formula; case; theory; remark; result
W-doped SnO2 (P42/mnm, 4.17% of Sn sites substituted, 1.1×10²¹ cm⁻³); periodic dopants in the neutral charge state, lattice vectors of the r2SCAN-relaxed undoped host, spin-orbit effects omitted; DFT (r2SCAN); "not checked against measurements; dopant states pin the Fermi level, so the carrier count is an estimate"; "W character of the CBM 6.1 %; conduction band edge spin splitting (minority minus majority) -0.028 eV"
GaN(0001) surface precovered with 3/4 ML OH and 1/4 ML H2O atop Ga, with 7.6 HF per nm² then adsorbed; lateral cell area of 1.05 nm²; r2SCAN+rVV10; "a rebuilt layer, which a real surface needn't reach; from a provisional projection; the polar slab has an unscreened field; the starting surface has a lower form"; "average Ga-N back-bond ICOHP before surface modification (bonds that stay intact, surface Ga that receives 1 added F) -5.61 eV; avg. ICOHP (Ga–N back bonds, intact), after modification, surface Ga bound to 1 added F -5.63 eV"
the first transition state in the aqueous cleavage of the Si-O bond of Si(OSiH3)3-OSiH3 (a cluster model of SiO2) by OH⁻; "3 further explicit waters, etchant at 1 mol/L, associative path; at this point: Si-O forms"; ωB97M-V/SMD//B3LYP-D4; -; "Wiberg index of the scissile Si–O bond to the leaving group 0.64; partial charge on the central Si from IAO population analysis 1.90 e; q_IAO(leaving O) -1.03 e; Wiberg bond order (WBO) of the forming silicon–oxygen bond 0.18"
two-atom system of uncharged Ga and Ir in free space; lowest electronic state found, unrestricted calculation; scalar-relativistic r2SCAN; -; "number of excess majority-spin electrons at a distance of 0.8 Å 0.00; number of excess majority-spin electrons at a distance of 0.9 Å 0.00; number of excess majority-spin electrons at a distance of 1 Å 0.00; number of excess majority-spin electrons at a distance of 1.1 Å 0.00; number of excess majority-spin electrons at a distance of 1.2 Å 0.00; number of excess majority-spin electrons at a distance of 1.3 Å 0.00"
SiO2 (amorphous); reaction Si-O + NH3 → Si-NH2 + H-O of one molecule with one Si-O bond, pre-reaction complex at a representative 1.63 Å Si–O bond, attacked Si coordinated by 4 O, leaving O by 2 Si at 125° to that bond; r2SCAN+rVV10; a learned potential made the glass; "net charge on the attacked Si by Bader partitioning 3.28 e; leaving O Bader charge -1.63 e; Bader charge q of the N from the incoming molecule -1.19 e; Bader charge of the transferred hydrogen 0.41 e"
gas-phase dissociative electron attachment e⁻ + SiCl3(OiPr) → SiCl2(OiPr)⁻ + Cl; -; PBE0-D3(BJ)//ωB97X-D3(BJ); not checked against measurements; 0 K thermochemical threshold energy 2.27 eV
F-for-O substitution in amorphous In-Zn oxide with 5 In to every 1 Zn; in place of an O atom that had three In nearest neighbors at 2.04, 2.11 and 2.15 Å; HISS; "a learned potential made the glass; not checked against measurements; one site in one model"; "O vacancy filling energy relative to ½F2 (q = 0 empty, q = +1 filled, EF at the CBM, negative if exothermic) -4.78 eV; O vacancy filling energy relative to ½F2 (q = +2 empty, q = +1 filled, EF at the CBM, negative if exothermic) -5.02 eV"
two-atom system of uncharged F and Mg in free space; pair potential normalized to the Coulomb repulsion of the bare nuclei, lowest electronic state obtained; scalar-relativistic r2SCAN; not checked against measurements; "φ(r = 0.1 Å) 0.528; φ(r = 0.15 Å) 0.411; φ(r = 0.2 Å) 0.332; φ(r = 0.25 Å) 0.269; φ(r = 0.3 Å) 0.217; φ(r = 0.35 Å) 0.173"